Cs2Te (cesium telluride) in Pnma, No. 62, temperature: 600, bands: hse06, doping: 21 / Boltzmann transport with scattering in proportion to the density of states (r2SCAN's bands fitted to HSE06's, with spin-orbit coupling) / thermopower at 600 K for hole doping of 10²¹ cm⁻³ in the DOS scattering model: 33 uV/K
quadruple perovskite SrCu3Sn4O12 / r2SCAN+U / volume per atom: 11.4 A^3/atom